Computed values

crystal	space group	method	net magnetic moment [μB per atom]
monoclinic BaHf2S4	P2/m	r2SCAN	0.00
rhombohedral Pd2TeSe6	R-3	LDA	0.00
tetragonal Tl2BaI4	I4/mmm	r²SCAN+rVV10	0.00
cubic NbH3	Pm-3n	r2SCAN	0.00
trigonal Mg2CdF6	P-31m	r2SCAN	0.00
delafossite AgAlO2	R-3m	r2SCAN	0.00
AgTeS	Pmn21	r2SCAN	0.00
trigonal AcTh2BiSb2	P-3m1	r2SCAN	0.00
CaHgO2	R-3m	r2SCAN	0.00
tetragonal CeNCl	P4/nmm	r²SCAN+rVV10	0.00
orthorhombic Cs3Tl4Ca2Cl11	Imm2	r2SCAN	0.00
trigonal Bi3AsTe3Se3	P3m1	r²SCAN+D4	0.00
Zn2(NH2)F3	Cm	PBEsol	0.00
cubic LiSn	P213	r2SCAN	0.00
La2HgO2Se2	P42/nmc	r2SCAN	0.00
MgGa2	I41/amd	r2SCAN	0.00
hexagonal LaAgCd	P-6m2	r2SCAN	0.00
monoclinic NaVWO6	Cc	r2SCAN	0.00
tetragonal Mg2Pt	I4/mcm	r²SCAN+rVV10	0.00
tetragonal MgRhH	I4/mmm	r²SCAN+rVV10	0.00
cubic Mg3ZnO4	Pm-3m	HSE06	0.00
rhombohedral PtSnSe	R3	r2SCAN	0.00
hexagonal ScCl3	P63/mcm	r2SCAN	0.00
ZrBr4	I-42m	r²SCAN+rVV10	0.00
CaB2C2	Pbcn	r2SCAN	0.00
NaHg	P4/mmm	r2SCAN	0.00
cubic YMgAl	F-43m	PBEsol	0.00
trigonal SrAg3Bi2	P-3m1	r2SCAN	0.00
double perovskite Ba2CdTeO6	-	r2SCAN	0.00
triclinic Cs3GaWO6	P1	r2SCAN	0.00
hexagonal BaPtP	P63/mmc	r2SCAN	0.00
Cs2As2N	Fmmm	PBE	0.00